{"compound": "Ca2Rh", "space_group": "Fm-3m", "method": "r2SCAN meta-GGA", "wavelength at the reflectance minimum [nm]": 460, "reflectivity at the bottom of the spectral dip [%]": 37}
{"compound": "Ag1 Au4 Pt1", "space_group": "Cmmm, orthorhombic", "method": "r2SCAN meta-GGA", "mean atoms-in-molecules (AIM) basin volume for Pt [Å³]": 17.8, "mean atoms-in-molecules (AIM) basin volume for Ag [Å³]": 14.5, "mean atoms-in-molecules (AIM) basin volume for Au [Å³]": 17.5}
{"compound": "Bi2 Na3 Te6 U1", "space_group": "C2/m, monoclinic", "method": "r2SCAN+rVV10", "mean atoms-in-molecules (AIM) basin volume for Na [Å³]": 10.3, "mean atoms-in-molecules (AIM) basin volume for Bi [Å³]": 26.3, "mean atoms-in-molecules (AIM) basin volume for U [Å³]": 24.6, "mean atoms-in-molecules (AIM) basin volume for Te [Å³]": 47.2}
{"compound": "C5H6BrClN4", "space_group": "C2/c, monoclinic", "method": "r2SCAN+rVV10", "NN H–N separation [Å]": 1.01, "NN C–H separation [Å]": 1.09, "NN C–N separation [Å]": 1.32, "C–C nearest-neighbor distance [Å]": 1.37, "NN C–Cl separation [Å]": 1.74, "NN C–Br separation [Å]": 1.88}
{"compound": "Sc4CP2", "space_group": "Pbam", "method": "r2SCAN meta-GGA", "unscreened plasma frequency [eV]": 2.28, "√⟨v_F²⟩ [×10⁵ m/s]": 2.45, "interconnect figure of merit ρλ [×10⁻¹⁶ Ω m²]": 25.2, "ħω_p,min [eV]": 1.69, "largest principal value of ωp [eV]": 2.63, "ρλ along the most favorable axis [×10⁻¹⁶ Ω m²]": 19.9}
{"compound": "LuCuIn", "space_group": "P-62m", "method": "r2SCAN meta-GGA", "average volume per atom [Å³/atom]": 19.8}
{"compound": "Ca3 Ir1 O6 Sr1", "space_group": "C2, monoclinic", "method": "HSE06 hybrid DFT", "maximum absolute site-projected moment within Ir spheres [μ_B]": 0.51}
{"compound": "Cu3Zn(P2O7)2", "space_group": "P21/c", "method": "r2SCAN meta-GGA", "pressure derivative of the band gap [meV/GPa]": -33.9, "calculated change in band gap per unit volumetric strain [eV]": 1.62, "calculated direct band gap deformation potential ∂Eg,dir/∂ln V [eV]": 1.67, "volume dependence of the magnetic moment, ∂ln m/∂ln V": -0.03, "incompressibility K [GPa]": 47.7}